Computed values

[r²SCAN+rVV10] MFM capacitor at V = 0 (film: Pca21 Hf0.5Zr0.5O2 (001), both electrodes: Mo (110)), 8 cation planes thick, ordered alloy, bcc Mo strained to fit the film, abrupt single-domain model, polarization counted from cubic fluorite, with W in place of all the outermost cations and 1 O added for each outermost cation at its top interface, polarized toward the top interface, at the interface that the polarization points away from (remark: not checked against measurements): areal density of contacts from the film's O to the electrode's Mo = 18.9 per nm², shortest length of contacts from the film's O to the electrode's Mo = 2.07 Å, mean length of contacts from the film's O to the electrode's Mo = 2.19 Å, areal density of contacts from the film's Zr to the electrode's Mo = 13.9 per nm², shortest length of contacts from the film's Zr to the electrode's Mo = 2.94 Å, mean length of contacts from the film's Zr to the electrode's Mo = 3.41 Å